{"formula": "trigonal KNaTaCl6", "sg": "P-31c, trigonal", "xc": "r²SCAN+rVV10", "mh* (ab plane) [m_0]": 5.4, "m*h,∥c [m_0]": 7.1}
{"formula": "RhGaAl4", "sg": "I41/amd", "xc": "r²SCAN", "electron occupation of the 3p subshell per aluminum atom": 1.9, "EF-referenced center of mass of the occupied Al 3p partial DOS [eV]": -3.65}
{"formula": "orthorhombic VO(SO4)·5H2O", "xc": "r²SCAN+U+rVV10", "μ0M [T]": 0.059}
{"formula": "trigonal Zn5SeS4", "sg": "P3m1, trigonal", "xc": "r²SCAN shifted to the HSE06 gap", "refractive index n (λ → ∞)": 2.32, "high-frequency dielectric constant": 5.39, "refractive index at a wavelength of 589 nm": 2.42, "Δn (long-wavelength limit)": 0.020, "refractive-index anisotropy at 589 nm": 0.021, "lowest photon energy with direct absorption coefficient α_dir ≥ 1 μm⁻¹ [eV]": 3.10}
{"formula": "cubic K2TaCl6 (potassium hexachlorotantalate(IV))", "sg": "Fm-3m, cubic", "xc": "r²SCAN+rVV10", "average partial charge on potassium by Bader partitioning [e]": 0.89, "average partial charge on tantalum by Bader partitioning [e]": 2.29, "average partial charge on chlorine by Bader partitioning [e]": -0.68}
{"formula": "monoclinic CeNbO4I", "sg": "C2/m, monoclinic", "xc": "r²SCAN", "local magnetic moment on Ce [Bohr magnetons]": 0.40}
{"formula": "triclinic C30H20Cu4N2O16", "sg": "P-1, triclinic", "xc": "r²SCAN+rVV10", "C24 [GPa]": -0.8, "C25 [GPa]": -2.1, "C26 [GPa]": -6.4, "C34 [GPa]": -13.1, "C35 [GPa]": 1.4, "C36 [GPa]": -3.4}
{"formula": "hexagonal IrGa2Al6", "sg": "P-62m, hexagonal", "xc": "r²SCAN", "interband part of Im ε(ω) at a photon energy of 3 eV": 27, "interband part of Im ε(ω) at a photon energy of 5 eV": 5.2}